Simulation summary

Compound, Case, Method, Remark, Result
zinc-blende GaAs, "complex formed by an O-on-As substitution and an O-on-As substitution (OAs–OAs), charge +2, C2v symmetry, local vibrational mode: the highest of 6, shared by the defect's O and O", RPBE at r2SCAN's lattice, -, "harmonic vibrational frequency (64-site supercell, single k-point) 411 cm-1"
aqueous-phase scission of the silicon–oxygen bond in SiF3-OSi(OH)3 (a molecular model for SiO2) by HF, "no additional explicit waters, 1 M etchant, associative pathway", ωB97M-V/SMD//B3LYP-D4, "this method missed its lab check; no saddle was found, so a constrained structure stands in for it", Gibbs free energy of TS2 (Si–O bond cleavage) relative to the separated reactants at 25 °C 15.9 kJ mol⁻¹